Relaxed structures from a DFT study of interstitial H near the interface of amorphous La2O3 on amorphous HfO2

They can include metastable forms and reference structures, such as a clean host or a free molecule. Learned potentials proposed many of the starting structures, and made any amorphous part.

A periodic cell (HHf40La36O134, net moment 1 μB), relaxed in r2SCAN:
211
Lattice="11 0 0 0 11 0 0 0 24.8596" pbc="T T T"
La 1.961 9.182 0.072
La 1.258 4.732 0.294
O 4.463 6.167 0.307
O 8.296 2.174 0.37
Hf 9.673 7.126 0.35
O 0.599 7.346 0.87
La 7.635 10.583 0.917
O 0.717 10.85 0.882
La 4.373 1.972 1.1
O 8.902 8.56 1.443
O 0.32 3.075 1.499
La 7.575 4.358 1.482
O 5.927 8.572 1.587
O 9.444 5.702 1.791
O 2.893 8.573 2.028
O 5.997 0.62 2.248
O 3.755 3.829 2.381
La 4.051 6.058 2.864
La 0.732 0.821 2.973
O 6.382 5.732 3.063
O 3.227 0.86 3.178
La 4.546 9.815 3.167
La 0.796 7.963 3.321
O 9.464 0.182 3.42
La 7.733 7.701 3.379
O 8.129 3.463 3.55
La 10.584 4.306 3.672
O 1.58 5.867 3.744
La 7.512 1.23 4.041
La 3.424 2.846 4.529
O 9.744 7.853 4.48
O 6.623 9.464 4.467
O 1.073 10.028 4.468
O 0.939 2.604 4.555
O 3.898 8.175 4.88
O 4.28 4.982 5.083
O 5.729 2.284 5.296
La 6.61 4.528 5.309
La 9.86 10.088 5.665
O 7.32 6.714 5.795
O 9.95 4.39 5.859
O 8.44 0.9 6.223
La 2.643 10.615 6.169
La 2.618 6.454 6.371
La 5.683 8.337 6.381
O 0.651 7.624 6.547
La 9.58 6.564 6.672
O 2.779 1.983 6.763
La 0.415 2.699 6.922
O 5.087 10.526 7.099
O 0.553 10.953 7.155
La 6.565 1.268 7.475
O 1.646 4.585 7.627
O 9.178 8.835 7.687
O 2.997 8.877 7.731
O 6.436 3.615 7.874
O 4.299 5.893 7.952
La 3.918 3.541 8.197
La 0.661 8.935 8.49
O 5.863 8.226 8.937
O 9.56 5.851 8.991
H 6.241 7.364 9.312
O 0.3 2.517 9.379
La 4.284 10.046 9.355
O 4.477 1.423 9.5
O 7.35 0.187 9.619
La 7.619 4.733 9.613
La 8.126 8.96 9.738
La 0.602 5.039 9.943
O 1.721 7.131 9.937
O 2.059 10.413 10.013
La 3.957 6.51 10.099
La 9.669 0.963 10.272
O 2.889 4.102 10.319
O 10.254 9.559 10.446
La 2.089 1.568 10.61
O 8.469 2.902 10.623
O 5.775 4.076 11.222
La 6.206 1.75 11.347
O 3.936 8.548 11.535
La 1.341 8.801 11.743
O 8.164 5.362 12.117
O 0.055 1.406 12.17
O 7.541 9.253 12.217
O 3.782 1.571 12.3
O 10.86 7.001 12.293
O 0.985 4.584 12.42
O 4.381 5.883 12.428
O 8.43 0.961 12.456
La 3.205 3.857 12.783
La 9.393 3.268 12.922
Hf 6.325 5.057 12.93
La 8.726 7.43 13.053
Hf 4.277 7.723 13.349
O 1.907 10.546 13.273
O 7.054 3.132 13.414
O 5.922 0.626 13.631
O 2.277 7.434 13.575
Hf 7.756 10.595 13.635
O 6.274 7.108 13.662
Hf 0.799 6.11 13.812
Hf 3.658 0.429 14
Hf 0.272 0.506 13.99
O 9.781 9.941 14.081
O 1.761 1.953 14.402
O 4.363 9.504 14.402
O 5.21 4.401 14.557
O 10.605 4.585 14.707
O 10.195 2.006 14.879
O 2.326 4.868 14.868
O 7.922 5.782 14.921
O 10.343 7.271 14.959
O 4.235 2.014 15.071
Hf 6.285 2.248 15.051
O 7.656 8.954 15.376
O 4.485 7.134 15.487
O 7.724 0.712 15.56
Hf 1.028 3.325 15.63
Hf 6.574 7.069 15.772
Hf 9.773 8.943 16.035
O 2.823 10.876 15.984
O 8.039 3.225 16.115
O 0.056 10.855 16.118
Hf 4.032 4.749 16.165
Hf 9.473 5.461 16.209
Hf 4.015 9.1 16.401
O 5.299 0.176 16.513
Hf 9.353 1.474 16.777
O 2.741 3.299 16.811
O 5.37 3.046 16.937
O 0.348 5.818 16.94
O 8.711 7.218 17.051
Hf 6.903 10.258 17.084
Hf 3.774 1.503 17.206
O 10.765 2.981 17.209
O 5.93 5.562 17.22
O 2.312 8.364 17.181
O 5.827 8.475 17.225
O 8.892 10.402 17.43
Hf 1.487 10.293 17.549
O 3.348 5.989 17.628
O 10.898 8.874 17.746
Hf 7.084 3.68 17.861
O 1.863 1.298 18.091
O 8.752 4.882 18.057
O 7.844 1.771 18.208
Hf 1.437 6.621 18.307
O 3.577 10.297 18.269
O 10.142 1.056 18.959
O 1.462 4.558 19.041
Hf 4.845 6.255 18.959
O 6.314 10.312 19.02
Hf 0.657 2.672 19.121
O 4.63 1.68 19.172
Hf 8.919 6.526 19.194
O 8.508 8.508 19.25
Hf 9.895 10.003 19.315
O 6.874 6.513 19.642
O 0.955 10.279 19.572
O 10.876 6.962 19.704
O 4.493 4.557 19.836
O 7.069 3.43 19.866
Hf 4.522 10.779 19.96
O 2.777 6.65 20.113
O 4.81 7.962 20.071
Hf 6.714 8.604 20.173
Hf 8.469 1.861 20.33
O 10.007 3.255 20.303
O 1.783 2.621 20.833
Hf 5.292 2.84 20.794
Hf 2.465 4.692 20.846
O 8.573 10.793 20.783
O 3.196 9.656 21.182
O 9.088 5.835 21.29
O 10.368 9.117 21.261
O 5.796 9.95 21.435
O 0.678 5.218 21.532
Hf 1.257 9.94 21.48
O 6.751 1.679 21.626
O 4.165 1.057 21.677
Hf 3.645 7.644 21.849
O 7.617 7.94 21.823
Hf 10.838 7.031 21.945
O 3.775 3.512 22.036
Hf 10.135 4.04 22.266
O 6.159 4.236 22.314
O 9.116 2.204 22.412
O 1.567 8.115 22.433
Hf 7.391 5.937 22.509
Hf 8.608 9.583 22.537
O 3.012 5.851 22.626
O 1.112 0.445 22.681
O 5.412 6.686 22.683
Hf 2.514 2.017 22.805
Hf 5.019 10.707 23.142
O 0.682 3.138 23.351
O 8.426 4.391 23.441
O 9.749 8.115 23.396
Hf 7.287 2.567 23.486
Hf 4.545 4.777 23.621
O 10.614 5.75 23.677
O 4.136 8.818 23.669
O 6.73 9.442 23.854
O 9.098 10.763 23.964
O 3.377 0.576 24.139
O 6.077 0.996 24.198
O 3.101 3.395 24.372
O 7.456 6.632 24.456
La 10.502 1.466 24.565
Hf 5.717 7.754 24.656
O 5.873 3.628 24.776

A periodic cell (HHf40La36O134, net moment 1 μB), relaxed in r2SCAN:
211
Lattice="11 0 0 0 11 0 0 0 24.8596" pbc="T T T"
La 1.99 9.136 0.098
O 4.428 6.161 0.278
Hf 9.676 7.09 0.342
O 8.286 2.149 0.361
La 1.236 4.672 0.357
O 0.603 7.327 0.843
La 7.617 10.539 0.927
O 0.716 10.788 0.876
La 4.358 1.937 1.103
O 8.896 8.505 1.445
O 0.305 2.995 1.505
La 7.583 4.337 1.474
O 5.918 8.574 1.571
O 9.51 5.614 1.728
O 2.91 8.503 2.059
O 5.998 0.593 2.242
O 3.629 3.811 2.323
La 4.01 6.007 2.823
La 0.742 0.75 2.978
O 6.34 5.706 2.987
O 3.236 0.822 3.109
La 4.555 9.779 3.222
La 0.751 7.941 3.29
O 9.476 0.121 3.416
La 7.678 7.683 3.394
O 8.144 3.443 3.531
La 10.567 4.226 3.685
O 1.519 5.852 3.74
La 7.532 1.193 4.03
O 0.943 2.543 4.534
La 3.413 2.774 4.514
O 9.725 7.812 4.451
O 6.636 9.448 4.473
O 1.104 9.975 4.469
O 4.223 4.944 5.012
O 3.909 8.227 5.007
O 5.718 2.225 5.222
La 6.549 4.504 5.295
O 7.318 6.674 5.712
La 9.84 10.029 5.681
O 9.953 4.283 5.889
O 8.418 0.85 6.215
La 2.671 10.452 6.223
La 2.608 6.43 6.313
O 0.639 7.628 6.536
La 5.767 8.296 6.54
La 9.592 6.5 6.559
O 2.806 1.906 6.719
La 0.444 2.565 6.913
O 5.1 10.474 7.166
O 0.553 10.824 7.162
La 6.526 1.355 7.43
O 8.993 8.715 7.585
O 6.348 3.741 7.651
O 1.607 4.506 7.651
O 3.034 8.706 7.82
O 4.204 5.839 7.895
La 3.819 3.515 8.224
La 0.673 8.838 8.529
O 9.394 6.107 8.929
O 5.943 8.069 9.058
O 0.457 2.244 9.298
La 4.383 9.952 9.395
O 4.483 1.367 9.531
O 7.681 1.941 9.477
La 7.763 4.406 9.511
La 8.25 8.155 9.633
La 0.556 4.915 9.977
La 4.01 6.625 9.972
O 1.694 7.101 10.048
O 2.063 10.296 10.031
La 9.657 0.939 10.209
O 2.839 4.002 10.382
O 10.133 9.466 10.386
La 2.128 1.435 10.682
O 9.582 3.662 10.748
O 5.907 4.127 11.075
La 6.107 1.786 11.325
O 7.751 6.134 11.599
O 3.931 8.579 11.57
H 7.019 9.939 11.633
La 1.306 8.835 11.768
O 8.358 1.137 12.188
O 0.119 1.267 12.25
O 4.438 5.905 12.345
O 3.826 1.633 12.398
O 10.778 7.047 12.381
O 7.505 9.573 12.42
O 0.994 4.654 12.477
La 3.175 3.919 12.79
Hf 6.401 5.202 12.753
La 9.739 3.227 12.944
La 8.71 7.67 13.132
O 7.241 3.375 13.326
Hf 4.251 7.717 13.329
O 2.075 10.669 13.28
O 2.247 7.493 13.593
O 6.055 0.816 13.677
O 6.253 7.215 13.685
Hf 8.094 0.075 13.795
Hf 0.773 6.17 13.856
Hf 3.905 0.388 14.033
O 9.862 9.865 14.105
Hf 0.466 0.534 14.153
O 4.45 9.446 14.435
O 5.261 4.423 14.475
O 9.584 1.45 14.61
O 1.302 2.28 14.649
O 10.623 4.581 14.762
O 7.957 5.881 14.803
Hf 6.3 2.547 14.95
O 2.413 5.031 14.907
O 10.35 7.265 15.046
O 4.196 2.043 15.081
O 7.67 9.005 15.438
O 4.474 7.069 15.492
O 7.495 0.835 15.736
Hf 6.579 7.136 15.747
O 2.732 10.889 15.922
Hf 1.15 3.716 16.002
O 8.088 3.385 16.078
Hf 4.149 4.899 16.127
Hf 9.744 8.926 16.092
Hf 9.393 5.43 16.171
O 0.001 10.952 16.205
Hf 3.972 9.096 16.413
O 5.127 0.027 16.487
Hf 9.311 1.44 16.752
O 5.469 3.058 16.877
O 2.932 3.441 16.899
O 0.404 5.675 16.91
O 8.689 7.195 17.052
Hf 6.836 10.273 17.059
Hf 3.784 1.54 17.177
O 10.696 2.919 17.175
O 5.963 5.595 17.2
O 2.242 8.372 17.177
O 5.78 8.459 17.226
O 8.838 10.425 17.448
O 3.357 6.045 17.636
Hf 1.47 10.332 17.573
O 10.871 8.903 17.776
Hf 7.119 3.689 17.889
O 1.868 1.373 18.041
O 8.785 4.885 18.082
O 7.886 1.829 18.222
Hf 1.438 6.622 18.304
O 3.507 10.291 18.282
O 10.121 1.047 19.032
O 1.438 4.502 19.001
Hf 4.848 6.258 18.967
O 6.273 10.323 19.001
O 4.639 1.686 19.138
Hf 0.6 2.628 19.172
Hf 8.906 6.521 19.216
O 8.49 8.505 19.239
Hf 9.868 10.007 19.34
O 6.858 6.507 19.639
O 0.943 10.325 19.588
O 10.877 6.942 19.67
O 4.478 4.554 19.824
O 7.059 3.442 19.89
Hf 4.488 10.786 19.954
O 2.73 6.639 20.086
O 4.79 7.95 20.078
Hf 6.696 8.615 20.159
O 9.97 3.266 20.323
Hf 8.45 1.857 20.361
O 1.743 2.594 20.837
Hf 5.277 2.84 20.792
Hf 2.449 4.674 20.82
O 8.527 10.766 20.797
O 3.175 9.647 21.175
O 9.079 5.844 21.29
O 10.359 9.095 21.251
O 5.766 9.95 21.414
O 0.66 5.186 21.503
Hf 1.241 9.93 21.491
O 6.727 1.67 21.63
O 4.145 1.053 21.657
O 7.583 7.932 21.804
Hf 10.842 7.004 21.949
Hf 3.632 7.635 21.852
O 3.744 3.498 22.014
Hf 10.129 4.023 22.291
O 6.13 4.227 22.309
O 9.102 2.18 22.42
O 1.557 8.102 22.44
Hf 7.37 5.927 22.501
Hf 8.588 9.552 22.545
O 3.003 5.834 22.583
O 1.093 0.434 22.686
O 5.396 6.677 22.675
Hf 2.495 2.006 22.811
Hf 5.009 10.698 23.13
O 0.664 3.111 23.368
O 8.407 4.38 23.43
O 9.722 8.066 23.376
Hf 7.269 2.549 23.498
Hf 4.521 4.758 23.616
O 10.626 5.721 23.661
O 4.13 8.805 23.651
O 6.717 9.423 23.836
O 9.092 10.718 23.977
O 3.369 0.564 24.122
O 6.067 0.973 24.195
O 3.087 3.375 24.356
O 7.438 6.614 24.446
La 10.495 1.416 24.577
Hf 5.706 7.736 24.652
O 5.857 3.614 24.771

A periodic cell (HHf40La36O134, charge +1), relaxed in r2SCAN:
211
Lattice="11 0 0 0 11 0 0 0 24.8596" pbc="T T T"
La 2.002 9.141 0.091
La 1.233 4.674 0.342
O 4.429 6.164 0.271
Hf 9.684 7.095 0.332
O 8.289 2.155 0.359
O 0.612 7.329 0.827
La 7.62 10.536 0.915
O 0.727 10.79 0.873
La 4.367 1.94 1.095
O 8.911 8.507 1.445
O 0.314 2.997 1.507
La 7.594 4.349 1.463
O 5.929 8.576 1.562
O 9.524 5.619 1.721
O 2.917 8.503 2.063
O 6.005 0.592 2.238
O 3.646 3.811 2.326
La 4.014 6.007 2.808
La 0.755 0.758 2.97
O 6.348 5.712 2.993
O 3.246 0.817 3.126
La 4.568 9.782 3.215
La 0.751 7.946 3.269
O 9.49 0.127 3.412
La 7.693 7.685 3.386
O 8.166 3.47 3.532
La 10.588 4.231 3.682
O 1.535 5.869 3.749
La 7.556 1.222 3.997
O 0.965 2.545 4.541
La 3.43 2.781 4.511
O 9.735 7.814 4.459
O 6.641 9.434 4.483
O 1.091 9.976 4.469
O 4.234 4.96 5.019
O 3.904 8.27 5.044
O 5.739 2.249 5.204
La 6.557 4.524 5.282
O 7.331 6.684 5.725
La 9.842 10.038 5.665
O 9.996 4.288 5.9
O 8.403 0.841 6.187
La 2.666 10.457 6.196
La 2.625 6.437 6.313
La 5.786 8.318 6.527
La 9.606 6.5 6.555
O 0.656 7.618 6.563
O 2.84 1.922 6.734
La 0.481 2.576 6.913
O 5.082 10.486 7.16
O 0.553 10.838 7.165
La 6.509 1.35 7.381
O 9.048 8.721 7.623
O 6.373 3.722 7.682
O 1.644 4.52 7.675
O 3.013 8.739 7.845
O 4.244 5.868 7.918
La 3.838 3.53 8.24
La 0.652 8.855 8.525
O 9.36 6.077 8.935
O 5.98 8.2 9.095
O 0.508 2.28 9.318
La 4.322 9.946 9.368
O 7.645 1.713 9.489
La 7.768 4.374 9.515
O 4.508 1.32 9.582
La 8.276 8.108 9.649
La 0.577 4.897 9.98
La 3.994 6.634 9.992
O 2.018 10.306 10.048
O 1.698 7.11 10.061
La 9.711 0.95 10.218
O 2.872 4.037 10.392
O 10.089 9.448 10.452
La 2.152 1.439 10.72
O 9.554 3.587 10.723
O 5.939 4.095 11.105
La 6.135 1.781 11.365
O 7.747 6.143 11.574
O 3.961 8.599 11.594
La 1.279 8.845 11.779
O 8.39 1.12 12.198
O 0.137 1.282 12.258
O 4.457 5.903 12.349
O 7.4 9.612 12.341
O 3.852 1.644 12.414
O 10.773 7.012 12.354
O 0.995 4.63 12.471
H 6.542 9.245 12.597
La 3.19 3.917 12.812
Hf 6.423 5.214 12.769
La 9.745 3.211 12.951
La 8.742 7.688 13.1
O 7.245 3.363 13.329
Hf 4.213 7.694 13.349
O 2.087 10.688 13.263
O 6.26 7.294 13.646
O 2.214 7.5 13.592
O 6.058 0.803 13.687
Hf 8.099 0.077 13.813
Hf 0.762 6.148 13.846
Hf 3.908 0.395 14.052
O 9.861 9.861 14.061
Hf 0.486 0.544 14.166
O 4.454 9.445 14.42
O 5.272 4.442 14.473
O 9.588 1.442 14.614
O 1.297 2.294 14.662
O 7.936 5.886 14.732
O 10.613 4.579 14.757
O 2.41 5.04 14.902
Hf 6.3 2.558 14.959
O 10.333 7.266 15.015
O 4.194 2.07 15.076
O 7.662 9.059 15.386
O 4.481 7.072 15.478
O 7.498 0.863 15.73
Hf 6.591 7.166 15.725
O 2.72 10.894 15.901
Hf 1.146 3.736 16.02
O 8.085 3.42 16.071
Hf 4.158 4.904 16.13
Hf 9.363 5.438 16.141
Hf 9.734 8.929 16.075
O 10.996 10.932 16.188
Hf 3.969 9.106 16.405
O 5.117 0.046 16.453
Hf 9.315 1.443 16.764
O 5.469 3.075 16.878
O 2.932 3.45 16.9
O 0.377 5.687 16.897
O 8.625 7.21 16.983
Hf 6.827 10.3 17.05
Hf 3.777 1.552 17.18
O 10.692 2.92 17.174
O 5.964 5.612 17.187
O 2.242 8.377 17.166
O 5.788 8.484 17.195
O 8.832 10.421 17.432
O 3.353 6.053 17.623
Hf 1.464 10.328 17.564
O 10.861 8.888 17.755
Hf 7.119 3.708 17.89
O 1.861 1.372 18.027
O 8.787 4.907 18.066
O 7.878 1.838 18.208
Hf 1.429 6.622 18.295
O 3.509 10.302 18.26
O 10.116 1.041 19.007
O 1.431 4.504 18.984
Hf 4.842 6.261 18.961
O 6.268 10.33 18.988
O 4.634 1.689 19.13
Hf 0.597 2.628 19.169
Hf 8.902 6.513 19.232
O 8.488 8.494 19.215
Hf 9.863 9.998 19.329
O 6.852 6.505 19.632
O 0.936 10.318 19.573
O 10.875 6.944 19.663
O 4.476 4.552 19.811
O 7.062 3.445 19.886
Hf 4.483 10.787 19.947
O 2.731 6.639 20.073
O 4.789 7.958 20.062
Hf 6.696 8.619 20.147
O 9.966 3.26 20.312
Hf 8.443 1.853 20.357
O 1.743 2.596 20.827
Hf 5.276 2.842 20.787
Hf 2.448 4.675 20.81
O 8.519 10.758 20.778
O 10.357 9.095 21.24
O 3.169 9.647 21.157
O 9.076 5.842 21.276
O 5.763 9.952 21.401
O 0.658 5.184 21.489
Hf 1.238 9.931 21.482
O 4.144 1.054 21.647
O 6.725 1.669 21.624
Hf 3.633 7.639 21.843
O 7.585 7.931 21.787
Hf 10.847 7.004 21.944
O 3.742 3.5 22.006
Hf 10.13 4.019 22.282
O 6.129 4.228 22.303
O 9.1 2.177 22.41
O 1.558 8.106 22.432
Hf 7.368 5.929 22.496
Hf 8.588 9.551 22.536
O 3.004 5.837 22.569
O 1.095 0.434 22.678
O 5.398 6.68 22.667
Hf 2.496 2.006 22.805
Hf 5.014 10.703 23.121
O 0.662 3.111 23.361
O 8.409 4.38 23.42
O 9.719 8.064 23.364
Hf 7.271 2.551 23.494
Hf 4.52 4.76 23.609
O 10.627 5.721 23.649
O 4.133 8.81 23.638
O 6.722 9.423 23.823
O 9.096 10.718 23.967
O 3.375 0.567 24.114
O 6.072 0.974 24.191
O 3.088 3.377 24.351
O 7.44 6.615 24.441
La 10.498 1.414 24.573
Hf 5.708 7.738 24.642
O 5.861 3.618 24.766

A periodic cell (HHf40La36O134, charge -1), relaxed in r2SCAN:
211
Lattice="11 0 0 0 11 0 0 0 24.8596" pbc="T T T"
La 1.984 9.132 0.11
O 4.431 6.153 0.29
O 8.288 2.142 0.37
La 1.241 4.662 0.376
Hf 9.67 7.081 0.356
O 0.595 7.323 0.862
O 0.713 10.785 0.895
La 7.619 10.542 0.951
La 4.348 1.936 1.116
O 0.295 2.996 1.513
La 7.571 4.326 1.496
O 8.89 8.499 1.457
O 5.908 8.571 1.586
O 9.492 5.613 1.75
O 2.902 8.5 2.067
O 5.988 0.597 2.253
O 3.601 3.819 2.326
La 4 6.017 2.846
La 0.713 0.761 2.994
O 6.328 5.7 2.994
O 3.219 0.828 3.114
La 4.54 9.78 3.234
La 0.728 7.953 3.307
O 9.448 0.122 3.413
La 7.664 7.681 3.41
O 8.128 3.43 3.547
La 10.541 4.249 3.713
O 1.502 5.866 3.759
La 7.5 1.182 4.07
O 0.913 2.559 4.544
La 3.396 2.78 4.523
O 9.705 7.824 4.467
O 6.626 9.461 4.474
O 1.091 9.985 4.478
O 4.206 4.94 5.025
O 3.912 8.2 4.987
O 5.691 2.225 5.237
La 6.535 4.494 5.326
O 7.289 6.68 5.718
La 9.825 10.039 5.711
O 9.914 4.322 5.906
O 8.426 0.879 6.245
La 2.659 10.483 6.24
La 2.575 6.441 6.323
La 5.745 8.298 6.546
La 9.548 6.54 6.615
O 0.605 7.651 6.55
O 2.772 1.924 6.725
La 0.417 2.596 6.927
O 5.078 10.489 7.138
O 0.538 10.842 7.177
La 6.541 1.346 7.504
O 1.583 4.531 7.639
O 8.917 8.768 7.59
O 6.298 3.759 7.656
O 3.029 8.736 7.806
O 4.172 5.861 7.895
La 3.816 3.534 8.214
La 0.669 8.852 8.551
O 9.394 6.193 8.97
O 5.897 8.034 9.064
O 0.439 2.264 9.296
La 4.413 9.948 9.389
O 4.489 1.378 9.507
O 7.72 2.11 9.475
La 7.753 4.494 9.547
La 8.17 8.333 9.694
H 6.908 10.623 9.659
La 0.539 4.96 10.002
La 4.005 6.617 9.992
O 2.092 10.302 10.037
O 1.706 7.127 10.055
La 9.633 0.966 10.176
O 10.162 9.532 10.348
O 2.84 4.017 10.376
La 2.119 1.444 10.659
O 9.599 3.751 10.765
O 5.886 4.084 11.113
La 6.128 1.745 11.275
O 7.702 6.122 11.601
O 3.949 8.582 11.587
La 1.315 8.85 11.785
O 8.373 1.174 12.138
O 0.134 1.266 12.235
O 3.825 1.605 12.378
O 4.43 5.893 12.362
O 10.803 7.062 12.379
O 7.647 9.531 12.424
O 1.01 4.656 12.481
La 3.182 3.896 12.79
Hf 6.389 5.175 12.775
La 9.735 3.227 12.941
La 8.684 7.68 13.128
O 7.249 3.357 13.341
Hf 4.259 7.709 13.343
O 2.073 10.65 13.302
O 6.055 0.79 13.642
O 2.255 7.496 13.608
O 6.246 7.189 13.712
Hf 8.059 10.985 13.657
Hf 0.778 6.171 13.852
Hf 3.903 0.369 14.019
Hf 0.446 0.531 14.144
O 9.912 9.857 14.143
O 5.256 4.39 14.487
O 4.462 9.437 14.451
O 9.6 1.46 14.588
O 1.328 2.267 14.647
O 10.637 4.57 14.766
O 7.95 5.85 14.838
Hf 6.325 2.495 14.944
O 2.423 5.018 14.914
O 4.213 2.005 15.08
O 10.355 7.24 15.063
O 4.476 7.054 15.511
O 7.684 8.954 15.478
O 7.503 0.781 15.712
Hf 6.583 7.109 15.766
O 2.754 10.873 15.944
Hf 1.157 3.696 15.998
O 8.102 3.335 16.074
Hf 4.153 4.881 16.131
Hf 9.756 8.92 16.086
Hf 9.412 5.429 16.176
O 0.016 10.983 16.226
Hf 3.988 9.083 16.431
O 5.146 0.006 16.519
Hf 9.315 1.419 16.685
O 5.486 3.02 16.879
O 2.941 3.417 16.899
O 0.421 5.655 16.926
O 8.721 7.175 17.082
Hf 6.863 10.25 17.059
Hf 3.799 1.518 17.18
O 10.712 2.883 17.185
O 5.968 5.567 17.216
O 2.255 8.356 17.189
O 5.788 8.434 17.252
O 8.862 10.427 17.461
Hf 1.482 10.323 17.578
O 3.365 6.024 17.654
O 10.883 8.901 17.772
Hf 7.14 3.647 17.883
O 1.884 1.355 18.071
O 8.79 4.863 18.078
O 7.933 1.809 18.225
Hf 1.451 6.612 18.313
O 3.518 10.27 18.302
O 1.448 4.49 19.019
Hf 4.865 6.244 18.973
O 6.285 10.311 19.011
O 10.148 1.026 19.15
O 4.649 1.674 19.151
Hf 0.6 2.613 19.182
Hf 8.915 6.505 19.211
O 8.501 8.491 19.249
Hf 9.883 9.989 19.354
O 0.965 10.277 19.593
O 6.874 6.496 19.655
O 10.882 6.934 19.679
O 4.485 4.548 19.843
O 7.063 3.416 19.888
Hf 4.502 10.774 19.962
O 2.734 6.634 20.103
O 4.805 7.933 20.093
Hf 6.71 8.61 20.17
O 9.968 3.28 20.332
Hf 8.468 1.839 20.368
Hf 5.286 2.827 20.799
Hf 2.454 4.664 20.83
O 8.509 10.732 20.811
O 1.744 2.587 20.854
O 3.188 9.637 21.194
O 9.087 5.84 21.307
O 10.366 9.09 21.271
O 5.77 9.938 21.43
O 0.669 5.183 21.521
Hf 1.252 9.918 21.502
O 6.733 1.66 21.646
O 4.149 1.043 21.669
O 7.587 7.924 21.822
Hf 3.64 7.625 21.859
O 3.751 3.487 22.025
Hf 10.842 6.996 21.961
Hf 10.134 4.017 22.299
O 6.136 4.22 22.317
O 9.113 2.168 22.431
Hf 7.375 5.92 22.511
O 1.563 8.093 22.453
O 3.01 5.826 22.596
Hf 8.587 9.545 22.562
O 1.098 0.424 22.697
O 5.402 6.669 22.689
Hf 2.498 1.999 22.819
Hf 5.011 10.689 23.143
O 0.668 3.104 23.38
O 8.411 4.37 23.437
O 9.727 8.06 23.392
Hf 7.272 2.541 23.507
Hf 4.525 4.753 23.624
O 10.628 5.714 23.679
O 4.132 8.796 23.668
O 6.72 9.416 23.854
O 9.092 10.711 23.996
O 3.37 0.556 24.136
O 6.067 0.967 24.207
O 3.089 3.368 24.365
O 7.441 6.606 24.458
La 10.495 1.411 24.584
Hf 5.708 7.729 24.666
O 5.858 3.606 24.78
